the reaction Ir(cod)(Cp)* → Ir(cyclo[CCHCHCHCH])(cod)* + H* on Ir(111) precovered with 7.4 O per nm² (1.61 nm² cell, cod: 1,5-cyclooctadiene) was studied in optB88-vdW//rev-vdW-DF2 (remark: the same calculation in rev-vdW-DF2 missed its lab check on clean surfaces' barriers; the barrier may be too high, as the path starts above the reactants' lowest state; any barrier to entering the layer is left out), where its TS energy vs. gas-phase reactant equals -0.73 eV.
the reaction Ru(chd)(CO)3* → Ru(chd)(CO)2* + CO* on Ru(10-15) precovered with 5.9 NH per nm² (1.69 nm² cell, chd: 1,3-cyclohexadiene) was studied in optB88-vdW//rev-vdW-DF2 (remark: the same calculation in rev-vdW-DF2 missed its lab check on clean surfaces' barriers; the layer rearranges into a higher form than its reference, and a lower one may exist; the search may have missed a lower arrangement of the layer), where its TS energy vs. gas-phase reactant equals -2.53 eV.
Within RPBE//rev-vdW-DF2, the reaction MoCp2Cl2* → Mo(cyclo[CCHCHCHCH])CpCl2* + H* on Mo(110) precovered with 9.1 CO per nm² (1.75 nm² cell) (remark: any barrier to entering the layer is left out) is found to have a TS energy vs. gas-phase reactant of 2.33 eV.
the reaction Al(CH3)3* → Al(CH3)2* + CH3* on Rh(111) precovered with 1.9 acac per nm² (1.57 nm² cell, acac: acetylacetonate) was studied in optB88-vdW//rev-vdW-DF2 (remark: the same calculation in rev-vdW-DF2 missed its lab check on clean surfaces' barriers), where its TS energy vs. gas-phase reactant equals -1.84 eV.